Calculations on the V_Zr–H_i complex in ordered Hf0.5Zr0.5O2 [Pc, no. 7] (ordered alloy, ground-state structure in each charge state) with DFT-r2SCAN (remark: not checked against measurements) yield a defect relaxation volume in charge state -3 at EF = E_VBM of 6.4 Å³, a relaxation volume in charge state -3 with the Fermi level at the conduction band minimum of 0.2 Å³, a biaxial strain coefficient of the formation energy ((001) plane, tensile strain positive) in charge state -3, Fermi energy at the valence-band maximum of -43 meV/% and a first derivative of the defect formation energy with respect to tensile strain, [100] uniaxial stress, q = -3, Fermi level pinned at the top of the valence band of 36 meV/%.
Calculations on S substituting Co at the coincidence heterointerface of B20-structure CoSi(001) with O-terminated α-quartz SiO2(0001) (most compressed Co site, solute density 1/1.54 nm⁻², coincidence cell 8:7, twist 0°, ε(SiO2) = 2.9%, 1.8%) with DFT-r2SCAN (remark: not checked against measurements; an idealized interface, with no sites tried inside the SiO2; the partner has distorted; the host has moments that may be an artifact; the interface was relaxed in a higher electronic state; the solute relaxes over 1 Å off that site) yield an energy change on moving the solute from a substitutional site in bulk CoSi to the segregation site of -4.22 eV.
With r²SCAN with HSE06 band edges, we obtain for Br replacing As in zinc-blende GaAs [F4̄3m, No. 216] (remark: not converged with the cell's size; spin-orbit coupling matters here, and is left out; a charge may not be stable) a (2+/+) CTL above the VBM of 1.21 eV, a (2+/+) CTL below the CBM of 0.15 eV, a (+/0) CTL above the VBM of 1.34 eV and a (+/0) CTL below the CBM of 0.02 eV.
With HSE06 on r²SCAN+rVV10 geometries, we obtain for orthorhombic Pca2₁ ZrO2 (stress-free, uniform polarization reversal with the polar and spacer layers swapping roles) (remark: not checked against measurements; the band's highest image may be no saddle; may be too low, as this method's own top may lie elsewhere; another path to the same state is lower) a ferroelectric switching energy barrier of 42.5 meV per formula unit.